r2SCAN predicts that the (100) surface of CdSb2 [Pna21] (11.3 Å film) has a mean distance to the nearest neighbour of 2.806 Å, a distance between the film's outermost nuclei of 9.247 Å and a shortest distance between two atoms of 2.797 Å. PBEsol predicts that the (0001) face of hcp Ag (18.8 Å film) has a mean distance to the nearest neighbour of 2.849 Å, a distance between the film's outermost nuclei of 16.53 Å and a shortest distance between two atoms of 2.849 Å. PBE+D3(BJ) predicts that a sheet of HfSeTe [P3m1] (2 layers) has a mean distance to the nearest neighbour of 2.737 Å, a height between the outermost atoms of 9.774 Å and a mean spacing of the layers of 6.396 Å. PBEsol gives the (010) surface of AgGaSeTe [Cm] (5.9 Å film) a mean distance to the nearest neighbour of 2.645 Å, a distance between the film's outermost nuclei of 3.811 Å and a shortest distance between two atoms of 2.598 Å.